HSE06 on r2SCAN geometries predicts that a Ga atom (neighbours O at 1.83, 1.87, 1.87 and 1.88 Å; nearest metal Ga at 2.97 Å; 4.08 Å from the defect) at an O vacancy with one H 3.4 Å away (charge 0; as H on metal; the missing O was bonded to 3 Ga; the metals nearest to the vacant site are Ga at 2.2 Å, Ga at 2.4 Å, Ga at 2.6 Å, Ga at 3.1 Å and Ga at 3.3 Å) in Ga2O3 with an amorphous structure (remark: not checked against measurements; a learned potential made the glass; this method's Ga and In couplings were 30 to 70% too small in two measured radicals; the isotropic part lacks core polarization; this form is never the stable one in HSE06) has an isotropic ⁶⁹Ga hyperfine coupling of 36.8 MHz, a principal ⁶⁹Ga hyperfine value (smallest in size) of 34.3 MHz, a principal ⁶⁹Ga hyperfine value (middle in size) of 34.7 MHz and a principal ⁶⁹Ga hyperfine value (largest in size) of 41.5 MHz.